Computed values

- a-Ga-Zn-O (cation ratio Ga:Zn = 1:2), nearest metal to an H on metal at interstitial H (charge -1): HSE06 ΔSCF on r²SCAN geometries (remark: not checked against measurements; a learned potential made the glass; some sites include a lasting rearrangement of the glass; most sites probably have a lower form) 1-standard-deviation spread of the Ga 2p XPS chemical shift over the 7 sites at which that atom is gallium 0.22 eV, 1-standard-deviation spread of the Zn 2p XPS chemical shift over the 22 sites at which that atom is zinc 0.27 eV